DFT results

| compound | symmetry | system | method | remark | result |
|---|---|---|---|---|---|
| o-MnErO3 | - | for T = 300 K | r2SCAN+U | - | percentage ratio of third-order to harmonic forces under classical thermal sampling 15; four-phonon percentage of the total scattering rate of heat-carrying phonons 7; tunnelling contribution as a percentage of thermal conductivity 9 |
| orthorhombic Sn2ZnO5 | Cmcm | - | r2SCAN | has imaginary modes | wavenumber of the most imaginary phonon mode -34 cm^-1; ω_max 761 cm^-1 |